DFT results

amorphous HfO$_2$ film on amorphous Al$_2$O$_3$, Hf atom (bonded to 6 O at 2.02 to 2.54 Å; 2.1 Å from the defect's centre; 4.7 Å into the amorphous HfO2 from the interface) at an O vacancy (charge +1; spin moment 1 μB; 3.1 Å into the amorphous HfO2 from the interface) in a stack | PBEsol ΔSCF on HSE06 geometries (remark: atoms' shifts narrowly missed their lab check; one small model of the interface; the frozen core made Hf's shifts 21% too large in test molecules) | initial-state contribution to the Hf 4f core-level shift relative to the mean line position inside defect-free amorphous HfO$_2$: 0.51 eV
monoclinic HfO$_2$, arsenic on the oxygen site (As$_{O}$), charge +1, on the O site with 3 Hf at 2.04 to 2.14 Å, atom: Hf with 6 O at 2.08 to 2.23 Å and 1 As at 2.50 Å, 2.4 Å from the defect | r²SCAN ΔSCF (remark: such values missed their lab check, which had only other elements; the frozen core may make Hf's shifts 10 to 20% too large) | initial-state contribution to the Hf 4f core-level shift relative to the perfect crystal: -0.02 eV